DFT (PBEsol) gives Sc6NiPd2Zn3 (Cmmm) a longitudinal speed of sound in a polycrystal of 5.196 km/s, a transverse speed of sound in a polycrystal of 2.738 km/s and an elastic Debye temperature of 352.1 K.

DFT (PBEsol) gives BaSr2Si6 (R-3) a longitudinal speed of sound in a polycrystal of 5.391 km/s, a transverse speed of sound in a polycrystal of 3.199 km/s and an elastic Debye temperature of 368.8 K.

PET-OMAD-S (machine-learned potential) gives NbRhSb (F-43m) a longitudinal speed of sound in a polycrystal of 4.643 km/s, a transverse speed of sound in a polycrystal of 2.249 km/s and an elastic Debye temperature of 281.1 K.

DFT (PBEsol) predicts that MgSc3O (Pmmm) has a longitudinal speed of sound in a polycrystal of 6.671 km/s, a transverse speed of sound in a polycrystal of 3.931 km/s and an elastic Debye temperature of 494.0 K.

DFT (PBEsol) gives Sr2Ca2Cd2As2SbP (Cm) a longitudinal speed of sound in a polycrystal of 4.021 km/s, a transverse speed of sound in a polycrystal of 2.335 km/s and an elastic Debye temperature of 258.3 K.

hybrid DFT (HSE06) predicts that NbV5Ir2 (P-4m2) has a longitudinal speed of sound in a polycrystal of 6.423 km/s, a transverse speed of sound in a polycrystal of 3.577 km/s and an elastic Debye temperature of 493.2 K.

DFT (PBEsol) predicts that NaLi5H4At2 (C222) has a longitudinal speed of sound in a polycrystal of 3.292 km/s, a transverse speed of sound in a polycrystal of 1.889 km/s and an elastic Debye temperature of 250.7 K.

DFT (PBEsol) predicts that Fe6Al3VSi2 (Cmmm) has a longitudinal speed of sound in a polycrystal of 7.918 km/s, a transverse speed of sound in a polycrystal of 4.586 km/s and an elastic Debye temperature of 683.0 K.